Computed values

* tetragonal AgIn3As2Te2 (space group P-4m2, tetragonal): PET-OMat-S (machine-learned potential) cell volume per atom 32.2 Å³/atom
* Cu2ZnSiTe2Se2 (space group Fmm2), at 8 GPa: evGW0@r²SCAN calculated Eg^dir 1.102 eV
* trigonal TiCuB (space group P-3m1, trigonal): DFT (LDA) (remark: doubtful: the average over energy may be far from the value at the Fermi level itself, and can even change the other way) D(E) averaged from about 0.2 eV below to about 0.2 eV above EF 0.473 states/eV per atom
* tetragonal Pb5CdSe3S3 (space group P4/mmm, tetragonal): SOGGA bulk modulus K 58 GPa